## GaSb (F-43m) with Si on 6.25% of the Sb sites (1.1×10²¹ cm⁻³), periodic array of neutral dopants, at the undoped r2SCAN+rVV10 lattice, no spin-orbit coupling
TASK on r2SCAN geometries results
remark: not checked against measurements
Fermi level below the valence band edge: 0.408 eV
Fermi level below the conduction band edge: 1.317 eV

## cubic yttrium oxide (space group Ia-3), germanium atom occupying an yttrium lattice site next to a germanium atom occupying an yttrium lattice site, in its lowest form at each charge
DD-r2SCAN results
remark: not checked against measurements
transition level above valence band (0/-2): 4.99 eV
pressure coefficient of the transition level's height above the valence band (0/-2): 46 meV/GPa
pressure coefficient of the transition level's depth below the conduction band (0/-2): -17 meV/GPa